DFT results

- amorphous Si₀.₅Al₀.₂₅Y₀.₂₅Ox: r2SCAN with HSE06's shift (remark: a learned potential made the glass) computed Tauc gap 6.41 eV, n (λ = 633 nm) 1.654
- amorphous Se₀.₄₃Te₀.₃₁Ge₀.₂₆: r2SCAN with HSE06's shift (remark: a learned potential made the glass; this method failed a lab check: Tauc gap, between like materials) computed Tauc gap 1.15 eV
- amorphous As₀.₃₅Sb₀.₂₅S₀.₂₄Te₀.₁₆: r2SCAN with HSE06's shift (remark: a learned potential made the glass; this method failed a lab check: Tauc gap, between like materials) computed Tauc gap 0.877 eV
- amorphous La88Si12 oxynitride with 18% N: r2SCAN with HSE06's shift (remark: a learned potential made the glass) computed Tauc gap 3.28 eV, n (λ = 633 nm) 2.162
- amorphous Sn₀.₆₂Al₀.₂₅Zr₀.₀₈Zn₀.₀₅Ox: r2SCAN with HSE06's shift (remark: a learned potential made the glass) computed Tauc gap 2.99 eV, n (λ = 633 nm) 1.988
- amorphous As₀.₃₅Sb₀.₂₅S₀.₂₄Se₀.₁₆: r2SCAN with HSE06's shift (remark: a learned potential made the glass; this method failed a lab check: Tauc gap, between like materials) computed Tauc gap 1.20 eV
- amorphous TiTeOx (Ti:Te = 45:55): r2SCAN with HSE06's shift (remark: a learned potential made the glass) computed Tauc gap 3.57 eV, n (λ = 633 nm) 2.280
- amorphous Sb54Ge15Se31: r2SCAN with HSE06's shift (remark: a learned potential made the glass; this method failed a lab check: Tauc gap, between like materials) computed Tauc gap 0.311 eV
- amorphous Zr₀.₄₁Si₀.₂₈Hf₀.₂₃Ta₀.₀₈Ox: r2SCAN with HSE06's shift (remark: a learned potential made the glass) computed Tauc gap 5.33 eV, n (λ = 633 nm) 1.942
- amorphous La₀.₈₉Si₀.₁₁Ox: r2SCAN with HSE06's shift (remark: a learned potential made the glass) computed Tauc gap 5.01 eV, n (λ = 633 nm) 2.035
- amorphous Si₀.₇₇Ca₀.₂₃Ox: r2SCAN with HSE06's shift (remark: a learned potential made the glass) computed Tauc gap 6.80 eV, n (λ = 633 nm) 1.555
- amorphous Al68Mg25B7 oxide: r2SCAN with HSE06's shift (remark: a learned potential made the glass) computed Tauc gap 5.22 eV, n (λ = 633 nm) 1.655
- amorphous Sb₀.₄₅Te₀.₂₇Ge₀.₁₅Se₀.₁₃: r2SCAN with HSE06's shift (remark: a learned potential made the glass; this method failed a lab check: Tauc gap, between like materials) computed Tauc gap 0.454 eV
- amorphous Al52P27B21 oxide: r2SCAN with HSE06's shift (remark: a learned potential made the glass) computed Tauc gap 6.94 eV, n (λ = 633 nm) 1.533
- amorphous Al₀.₅Si₀.₃₄B₀.₁₆Ox: r2SCAN with HSE06's shift (remark: a learned potential made the glass) computed Tauc gap 6.38 eV, n (λ = 633 nm) 1.563
- amorphous Ge26Sn10Se64: r2SCAN with HSE06's shift (remark: a learned potential made the glass; this method failed a lab check: Tauc gap, between like materials) computed Tauc gap 1.29 eV
- amorphous Ta64Si23Hf13 oxide: r2SCAN with HSE06's shift (remark: a learned potential made the glass) computed Tauc gap 4.88 eV, n (λ = 633 nm) 1.964
- amorphous silicon magnesium yttrium aluminum oxynitride (Si₀.₃₈Mg₀.₃₁Y₀.₁₉Al₀.₁₂O₁.₁₅₅N₀.₂₅₃): r2SCAN with HSE06's shift (remark: a learned potential made the glass) computed Tauc gap 4.83 eV, n (λ = 633 nm) 1.763
- amorphous Zr₀.₅₁Ta₀.₄Y₀.₀₉Ox: r2SCAN with HSE06's shift (remark: a learned potential made the glass) computed Tauc gap 4.86 eV, n (λ = 633 nm) 2.138
- amorphous In₀.₇₆W₀.₁₄Zn₀.₁Ox: r2SCAN with HSE06's shift (remark: a learned potential made the glass) computed Tauc gap 2.95 eV, n (λ = 633 nm) 2.109
- amorphous Zr58Al42 oxynitride with 6% N: r2SCAN with HSE06's shift (remark: a learned potential made the glass) computed Tauc gap 4.52 eV, n (λ = 633 nm) 2.057
- amorphous Se₀.₈₉Ag₀.₁₁: r2SCAN with HSE06's shift (remark: a learned potential made the glass; this method failed a lab check: Tauc gap, between like materials) computed Tauc gap 0.829 eV
- amorphous Hf77Ti23 oxide: r2SCAN with HSE06's shift (remark: a learned potential made the glass) computed Tauc gap 4.24 eV, n (λ = 633 nm) 2.181
- amorphous Sn₀.₇₃Si₀.₁₄In₀.₁₃Ox: r2SCAN with HSE06's shift (remark: a learned potential made the glass) computed Tauc gap 2.52 eV, n (λ = 633 nm) 2.004
- amorphous B₀.₆₂Al₀.₃₃Si₀.₀₅Ox: r2SCAN with HSE06's shift (remark: a learned potential made the glass) computed Tauc gap 7.13 eV, n (λ = 633 nm) 1.519
- amorphous As₀.₃₄Te₀.₂₇Se₀.₂Ge₀.₁₉: r2SCAN with HSE06's shift (remark: a learned potential made the glass; this method failed a lab check: Tauc gap, between like materials) computed Tauc gap 0.933 eV
- amorphous Al₀.₆₄Si₀.₂₆Mg₀.₁Ox: r2SCAN with HSE06's shift (remark: a learned potential made the glass) computed Tauc gap 5.78 eV, n (λ = 633 nm) 1.628
- amorphous La73Y18Al9 oxide: r2SCAN with HSE06's shift (remark: a learned potential made the glass) computed Tauc gap 5.05 eV, n (λ = 633 nm) 2.046
- amorphous La₀.₆₉Hf₀.₃₁Ox: r2SCAN with HSE06's shift (remark: a learned potential made the glass) computed Tauc gap 5.23 eV, n (λ = 633 nm) 2.074
- amorphous Bi60W40 oxide: r2SCAN with HSE06's shift (remark: a learned potential made the glass) computed Tauc gap 3.62 eV, n (λ = 633 nm) 2.232
- amorphous Hf57Zr32La11 oxide: r2SCAN with HSE06's shift (remark: a learned potential made the glass) computed Tauc gap 5.30 eV, n (λ = 633 nm) 2.120
- amorphous hafnium aluminum yttrium oxynitride (Hf₀.₃₈Al₀.₃₇Y₀.₂₅O₀.₆₇₆N₀.₆₇₆): r2SCAN with HSE06's shift (remark: a learned potential made the glass) computed Tauc gap 3.58 eV, n (λ = 633 nm) 2.234